DFT results

| Crystal | Symmetry | Method | Reflectance (450 nm) [%] | Reflectance (550 nm) [%] | Reflectance (633 nm) [%] | Reflectance (650 nm) [%] |
|---|---|---|---|---|---|---|
| BaCaAu₂Ge₂ | P-3m1 | r²SCAN | 52 | 48 | 41 | 39 |
| La₄RuZn₂ | C2/m | r²SCAN | 56 | 56 | 59 | 59 |